We ran HSE06 ΔSCF on r2SCAN+rVV10 geometries on a C atom (in C5H9O2; bonded to 3 H and C; one of 3 alike) of reacted tBuCOOH (split into C5H9O2 (on Hf) and H (on O)) on HfO2(-111) (monoclinic, hydroxylated, 2.3 terminal OH nm⁻² + 2.3 bridging OH nm⁻²) (adsorption density 0.76 nm⁻²) (remark: its lab check passed, but had no case like this; other products may be lower) and found that its C 1s core-level binding energy (CLBE, from the surface's pre-adsorption vacuum level, aligned to one measured peak) is 290.07 eV.

When a C atom (in CH2O; bonded to 2 H and O, and to O of the surface) of reacted HCHO (turned into CH3O2 (with OH from the slab, on Al)) on a-Al2O3 with OH coverage of 7.2 nm⁻² (adsorption density 0.90 nm⁻²) is calculated with HSE06 ΔSCF on r2SCAN+rVV10 geometries (remark: one small patch, and a learned potential made the glass; the surface is metastable, as it has a lower form; other products may be lower), the C 1s core-level binding energy (CLBE, from the surface's pre-adsorption vacuum level, aligned to one measured peak) is 292.75 eV.

We ran r2SCAN ΔSCF on r2SCAN+rVV10 geometries on a C atom (in C2H6N; bonded to 3 H and N; one of 2 alike) of the adsorbed product of the step SiMe3* → SiMe2* + Me* (earlier: SiMe3(NMe2) dissociates at its bond to NMe2) on pristine Mo(110) (adsorption density 0.89 nm⁻²) (remark: its lab check passed, but had no case like this; the product may have lower forms) and found that its C 1s binding energy (referenced to the Fermi level, calibrated to one measured line) is 285.42 eV.

When a C atom (bonded to 3 H and N, and to Zr of the surface) of intact adsorbed HfCp(NMe2)3 on clean (-111)-oriented monoclinic ZrO2 surface (adsorption density 0.75 nm⁻²) is calculated with r2SCAN ΔSCF on r2SCAN+rVV10 geometries (remark: its lab check passed, but had no case like this), the C 1s core-level binding energy (CLBE, from the surface's pre-adsorption vacuum level, aligned to one measured peak) is 290.72 eV.